Simulation summary

Formula	Space group	System	Method	Remark	Result
ZB GaAs	-	(110) surface, against: water	band alignment in G0W0 (on r2SCAN's bands)	-	CBM energy above the H⁺/H₂ redox level at pH 7 (G₀W₀) -0.25 eV; depth of the G₀W₀ valence band maximum below the water oxidation level at pH 7 0.46 eV; minimum band-edge margin for straddling the water redox potentials at neutral pH at the G₀W₀ level -0.25 eV
pyroxene-type BiGaO<sub>3</sub>	-	(010) surface	band alignment in G0W0 (on r2SCAN's bands)	about 1.7 eV less on a face of like energy	CBM energy above the H⁺/H₂ redox level at pH 7 (G₀W₀) 1.63 eV
KAlTe<sub>2</sub>	I4/mcm	(110) surface	band alignment in G0W0 (on r2SCAN's bands)	about 2.2 eV less on a face of like energy	CBM energy above the H⁺/H₂ redox level at pH 7 (G₀W₀) 2.70 eV
CsBiHgTe<sub>3</sub>	Cmcm	(010) surface	band alignment in G0W0 (on r2SCAN's bands)	about 1.6 eV less on a face of like energy	CBM energy above the H⁺/H₂ redox level at pH 7 (G₀W₀) 1.46 eV
MgIn2O4	P4122	(001) surface, against: water	band alignment in G0W0 (on r2SCAN's bands)	about 0.4 eV less on a face of like energy	CBM energy above the H⁺/H₂ redox level at pH 7 (G₀W₀) -0.02 eV; lower of the G0W0 driving forces for HER and OER on the most stable facet at pH 7 -0.02 eV
K<sub>3</sub>BiO<sub>4</sub>	P-1	(01-1) surface	band alignment in G0W0 (on r2SCAN's bands)	about 0.6 eV less on a face of like energy	CBM energy above the H⁺/H₂ redox level at pH 7 (G₀W₀) 2.36 eV
TaSb<sub>3</sub>O<sub>8</sub>	Pc	(010) surface	band alignment in G0W0 (on r2SCAN's bands)	about 0.9 eV more on a face of like energy; a learned potential puts a cut that couldn't be used 0.23 J/m² lower	CBM energy above the H⁺/H₂ redox level at pH 7 (G₀W₀) -0.06 eV; lower of the G0W0 driving forces for HER and OER on the most stable facet at pH 7 -0.06 eV
Ba<sub>4</sub>In<sub>6</sub>O<sub>13</sub>	Iba2	(100) surface	band alignment in G0W0 (on r2SCAN's bands)	-	CBM energy above the H⁺/H₂ redox level at pH 7 (G₀W₀) -0.37 eV; depth of the G₀W₀ valence band maximum below the water oxidation level at pH 7 1.28 eV; lower of the G0W0 driving forces for HER and OER on the most stable facet at pH 7 -0.37 eV
Ca<sub>3</sub>Ga<sub>2</sub>N<sub>4</sub>	C2/c	(101) surface	band alignment in G0W0 (on r2SCAN's bands)	about 1.2 eV more on a face of like energy	CBM energy above the H⁺/H₂ redox level at pH 7 (G₀W₀) 3.38 eV